Computed values

BaSiAs2 [I-42d] by r2SCAN+rVV10 → hole effective mass in the ab plane 0.62 mₑ, hole effective mass along the c axis 0.24 mₑ
ZnAl4S7 [Pmn21] by r2SCAN+rVV10 → m_h* along a 1.1 mₑ, hole effective mass along the c axis 3.7 mₑ, hole mass along the b-axis 8.7 mₑ
CePu2O6 [P-3m1] by r²SCAN → hole effective mass in the ab plane 4.8 mₑ, hole effective mass along the c axis 1.9 mₑ
RbCd(CO3)F [P-6m2] by r²SCAN → hole effective mass in the ab plane 4.9 mₑ
Na2CdZn2O4 [C2/m] by r²SCAN → hole mass along the b-axis 0.80 mₑ, valence-band hole effective mass at an angle of 4° to the reciprocal axis a* 19 mₑ, effective hole mass along a direction tilted 4° from the c axis 25 mₑ
Gd2W2O9 [P-1] by r²SCAN → m_h* (16° from b) 2.5 mₑ, valence-band hole effective mass at an angle of 16° to the reciprocal axis a* 8.4 mₑ
(HBr)2(HI) [Cmc21] by r2SCAN+rVV10 → hole effective mass along the c axis 0.49 mₑ, hole mass along the b-axis 0.53 mₑ
ZnSO4 [Pnma] by r²SCAN → hole effective mass along the c axis 1.3 mₑ, hole mass along the b-axis 2.4 mₑ, m_h* along a 7.5 mₑ
C6H4Br2S3 [P21/c] by r2SCAN+rVV10 → effective mass of holes at 16° to the ab-plane normal 2.0 mₑ, hole mass along the b-axis 2.2 mₑ, m_h at 16° to [100] 16 mₑ
CsMnMoCl6 [P312] by r2SCAN+U+rVV10 → hole effective mass in the ab plane 11 mₑ, hole effective mass along the c axis 19 mₑ
Rb2GeCl5F [I4mm] by r2SCAN+rVV10 → hole effective mass in the ab plane 1.1 mₑ
LiAg4F5 [I4] by r²SCAN → hole effective mass in the ab plane 2.5 mₑ, hole effective mass along the c axis 34 mₑ